Simulation summary

PET-OMat-S (machine-learned potential) run on CdMnSe₃Zn (space group Imm2) (remark: not the ground state) finished: V/N = 26.3 Å3/atom
GGA-PBE run on N₄TiZr₃ (space group R3̄m), +1.8% shear strain between [1-100] and [0001] finished: mean density of states in a window of roughly ±0.2 eV centred on E_F = 0.357 states/eV per atom, ΔE vs. the undeformed cell = 2.105 meV per atom, shear stress σ_s = 3.226 GPa
WC run on W3Re (space group P2/m), +1% biaxial strain in the (001) plane finished: mean density of states in a window of roughly ±0.2 eV centred on E_F = 0.724 states/eV per atom, mean carrier speed at the Fermi energy = 6.052 10⁵ m/s
PET-OMat-S (machine-learned potential) run on Ba₄HfO₁₂Ti₂Zr (space group I4/mmm), +0.5% biaxial strain in the (001) plane finished: V/N = 14.2 Å3/atom
GGA-PBEsol run on In₂Pd₉Sn (space group P3̄m1) (remark: doubtful) finished: mean density of states in a window of roughly ±0.4 eV centred on E_F = 0.587 states/eV per atom
PW91 run on CsN₆W₂ (space group Fd3̄m), at 2.5 GPa finished: mean density of states in a window of roughly ±0.4 eV centred on E_F = 0.988 states/eV per atom
rev-vdW-DF2 run on AlB₂N₃ (space group Amm2), at 3 GPa finished: largest Al–ligand distance in the first coordination shell = 1.806 Å, volume change = -6.286 %
GW (G0W0@PBEsol) run on Sn4S2SeTe (space group Pm), +1% biaxial strain in the (100) plane finished: calculated band-gap energy = 0.74 eV
PW91 run on S₂Se₂SnW (space group P3m1) (remark: doubtful: it includes the strain energy of another functional's geometry) finished: ΔH_f = -0.29 eV/atom
GGA-PBE run on Ge₂PbTe₃ (space group P3̄m1) finished: cell parameter a = 4.353 Å, unit-cell edge length c = 10.83 Å, ρ = 6.868 g/cc, mean distance to the closest neighbouring atom = 3.056 Å, min. Ge–1NN distance = 3.015 Å, largest Ge–ligand distance in the first coordination shell = 3.025 Å
GGA-PBE run on Hg₂SSe (space group P4̄m2), -3.6% biaxial strain in the (100) plane finished: calculated band-gap energy = 0.00 eV
r2SCAN meta-GGA run on Ni7Ge2Si2 (space group P3m1), at 8 GPa finished: mean density of states in a window of roughly ±0.4 eV centred on E_F = 0.471 states/eV per atom
LDA (VWN) run on CdMnSe₂ (space group Pm) finished: m_e* = 0.13 mₑ
MACE-MPA-0 (machine-learned potential) run on AlNi₄Ti (space group F4̄3m) finished: ΔH_f = -0.41 eV/atom
GGA-PBE run on Ba₃HfO₉Zr₂ (space group Cmmm), on the lattice of Ba3HfTi2O9 finished: mean distance to the closest neighbouring atom = 2.210 Å, Zr-site bond length averaged over the 6 nearest neighbours = 2.049 Å
optB88-vdW run on As₂Cd₂Sr (space group P3̄m1), +2% uniaxial strain along [1-100] (remark: doubtful: the gap is so narrow that the bands may be crossed or inverted) finished: calculated band-gap energy = 0.05 eV